Q: What does r²SCAN+rVV10 give for Ruddlesden–Popper Sr$_3$Ti$_2$O$_7$?
A: The elongation of the equilibrium crystal shape is 1, the degree of flatness of the equilibrium particle shape is 1.291, the area fraction of the dominant facet family in the Wulff shape is 39 %, the mean surface energy of the equilibrium morphology is 1.17 J/m², the E$_{form}$ (5 nm NP) is -3.340 eV per atom and the Wulff crystal sphericity is 0.89.

Task: estimate the r²SCAN+U result for CrSbF$_{10}$ (P2$_1$/c).
Answer: mass per unit volume 3.60 g/cc and decomposition energy (negative if stable) -19 meV per atom

Q: What does DD-r²SCANH with spin-orbit coupling give for CaAgAsO$_4$ (Cmcm)?
A: The smallest vertical gap relative to the band gap E$_g$, both from DD-r2SCANH is 0.91 eV.

Task: estimate the DFT (r2SCAN) result for SrSnGeO$_5$ (P-1).
Answer: average volume per atom 13.6 Å³ per atom

Task: estimate the DFT (r2SCAN) result for Al$_{12}$Pb (110) (I4/mmm).
Answer: work function 4.03 eV

Task: estimate the the study of adsorption in HSE06+D4 (starting from r²SCAN's structures) result for Ba$_4$Pd$_3$ (001) (C2/m).
Answer: H* adsorption energy ΔE$_{ads}$ (hybrid DFT, HSE06+D4) -0.85 eV

Q: What does hybrid DFT (HSE06) give for KTbPdO$_3$ (C2/m) (remark: 4f levels left out)?
A: The theoretical minimum direct band gap is 2.77 eV.

Task: estimate the r²SCAN+U result for Sr$_7$Cu$_{16}$MnO$_{24}$ (C2) (remark: the magnetic order is undecided).
Answer: site magnetic moment (max.) 4.30 μ_B, μ$_{0M}$ 0.09 T and E(lowest non-FM order) − E(FM) -150.7 meV per magnetic atom

Task: estimate the DFT (r2SCAN) result for the point defect P$_{\mathrm{i}}$ in Ni$_7$B$_3$ (P6$_3$mc) (remark: with one B atom pushed out of its site, with the framework broken).
Answer: binding energy (BE) of one additional P atom -0.64 eV

Task: estimate the r²SCAN+rVV10 result for AgIn$_{16}$Nb$_{15}$O$_{48}$ (P1).
Answer: average volume per atom 15.9 Å³ per atom

Task: estimate the r²SCAN+rVV10 result for Ag$_2$HgGeSe$_4$ (I-42m).
Answer: mass per unit volume 6.40 g/cc, decomposition energy (negative if stable) 23 meV per atom and cohesive energy E$_c$ 2.96 eV per atom

Q: What does DFT (r2SCAN) give for LiTbS2 (R-3m)?
A: The electronic contribution to the dielectric constant from r2SCAN is 5.48.

Q: What does r²SCAN+rVV10 give for Mg$_3$Si$_4$O$_{10}$(O$_2$) (Cc)?
A: The bulk modulus is 71 GPa.

Q: What does HSE06+D3 give for PbBi2S4 (R-3m)?
A: The E$_f$ is -0.45 eV per atom.

Task: estimate the DFT (r2SCAN) result for Hf$_6$C (P-31m).
Answer: bulk modulus 124 GPa

Q: What does r²SCAN+rVV10 give for Lu$_2$GeO$_5$ (C2/c)?
A: The mass per unit volume is 7.89 g/cc, the decomposition energy (negative if stable) is 39 meV per atom and the cohesive energy E$_c$ is 6.62 eV per atom.